LaCuHf2N4 [Cmcm, no. 63]
functional: DFT-PBEsol
modulus of rigidity (Hill average): 124.8 GPa
VRH Young's modulus: 312.3 GPa
Poisson's ratio (Voigt–Reuss–Hill average): 0.252
longitudinal acoustic velocity (polycrystalline average): 6.041 km s⁻¹
v_t (polycrystal): 3.481 km s⁻¹
θ_D from elastic constants: 497.1 K

CaNi2In2 [I4/mmm, no. 139]
functional: SevenNet-l3i5 (machine-learned potential)
modulus of rigidity (Hill average): 17.70 GPa
VRH Young's modulus: 49.39 GPa
elastic modulus C11: 100.3 GPa
elastic modulus C12: 55.79 GPa
elastic modulus C13: 74.74 GPa
elastic modulus C33: 102.3 GPa

BaCuSO [Pmmm, no. 47]
functional: SevenNet-0 (machine-learned potential)
modulus of rigidity (Hill average): 20.26 GPa
VRH Young's modulus: 55.24 GPa
enthalpy of mixing ΔH_mix from the P4/mmm end members BaCuO2 and BaCuS2: 165.6 meV/atom
Poisson's ratio (Voigt–Reuss–Hill average): 0.363
longitudinal acoustic velocity (polycrystalline average): 4.270 km s⁻¹
v_t (polycrystal): 1.979 km s⁻¹

Ti6CoCu [I4/mmm, no. 139]
functional: PET-OMat-S (machine-learned potential)
modulus of rigidity (Hill average): 46.91 GPa
VRH Young's modulus: 124.3 GPa
elastic modulus C11: 168.9 GPa
elastic modulus C12: 88.79 GPa
elastic modulus C13: 102.2 GPa
elastic modulus C33: 144.6 GPa

Pt2AgSe3 [P-3m1, no. 164]
functional: SOGGA
modulus of rigidity (Hill average): 24.11 GPa
VRH Young's modulus: 65.17 GPa
elastic modulus C11: 122.0 GPa
elastic modulus C12: 55.05 GPa
elastic modulus C13: 58.14 GPa
elastic modulus C33: 83.08 GPa

Au2Sn3 [P63/mmc, no. 194]
functional: PET-MAD-S 1.6 (machine-learned potential)
modulus of rigidity (Hill average): 16.25 GPa
VRH Young's modulus: 45.63 GPa
elastic modulus C11: 101.4 GPa
elastic modulus C12: 67.02 GPa
elastic modulus C13: 66.65 GPa
elastic modulus C33: 112.5 GPa

Ba2TiSnO6 [Fm-3m, no. 225]
functional: AM05
modulus of rigidity (Hill average): 101.4 GPa
VRH Young's modulus: 251.1 GPa
Poisson's ratio (Voigt–Reuss–Hill average): 0.239
longitudinal acoustic velocity (polycrystalline average): 6.638 km s⁻¹
v_t (polycrystal): 3.889 km s⁻¹
θ_D from elastic constants: 541.7 K

Ga3PAsSb [Cmc21]
functional: SevenNet-0 (machine-learned potential)
modulus of rigidity (Hill average): 22.25 GPa
VRH Young's modulus: 58.77 GPa
Poisson's ratio (Voigt–Reuss–Hill average): 0.321
empirically estimated Vickers hardness: 3.359 GPa
longitudinal acoustic velocity (polycrystalline average): 4.133 km s⁻¹
v_t (polycrystal): 2.122 km s⁻¹

indium trichloride (InCl3) [C2/m, no. 12]
functional: r2SCAN+D3(BJ)
modulus of rigidity (Hill average): 9.24 GPa
VRH Young's modulus: 23.50 GPa
Poisson's ratio (Voigt–Reuss–Hill average): 0.271

AgPSe [Pnma, no. 62]
functional: PET-OMat-S (machine-learned potential)
modulus of rigidity (Hill average): 12.90 GPa
VRH Young's modulus: 35.36 GPa
highest phonon frequency at q = 0 for the cell used in the calculation: 398.9 cm⁻¹
Poisson's ratio (Voigt–Reuss–Hill average): 0.370
longitudinal acoustic velocity (polycrystalline average): 3.487 km s⁻¹
v_t (polycrystal): 1.583 km s⁻¹

CuCo2As2O8 [P-1, no. 2]
functional: DFT-PBEsol
modulus of rigidity (Hill average): 34.28 GPa
VRH Young's modulus: 89.36 GPa
highest spin moment of any atom: 2.587 Bohr magnetons
Poisson's ratio (Voigt–Reuss–Hill average): 0.303
longitudinal acoustic velocity (polycrystalline average): 4.984 km s⁻¹
v_t (polycrystal): 2.647 km s⁻¹

Ba5BiSbO2 [Cm, no. 8]
functional: MACE-MPA-0 (machine-learned potential)
modulus of rigidity (Hill average): 14.23 GPa
VRH Young's modulus: 36.24 GPa
highest phonon frequency at q = 0 for the cell used in the calculation: 287.1 cm⁻¹
enthalpy of mixing ΔH_mix from the C2/m end members Ba5Bi2O2 and Ba5Sb2O2: 2.649 meV/atom
Poisson's ratio (Voigt–Reuss–Hill average): 0.274
longitudinal acoustic velocity (polycrystalline average): 2.902 km s⁻¹